Q: What does HSE06 give for an O vacancy near an interface of the HfO2/SiO2/Si(110) stack (Si(110)/a-SiO2 interface 1, upper Si face, 1.9 Å inside the SiO2, site with 2 nearest-neighbor Si) (remark: one site in one model; one charge is only metastable; a nearby site is lower; a lower state of another sort isn't counted; this method missed its lab check; includes rebonding)?
A: The vertical charge transition level above the Si VBM (charge +1 → 0) is 1.46 eV, the Franck-Condon shift in the final state of the +1 → 0 charge transition is 2.30 eV and the configuration-coordinate difference ΔQ between the +1 and 0 charge states is 16.8 amu^½ Å.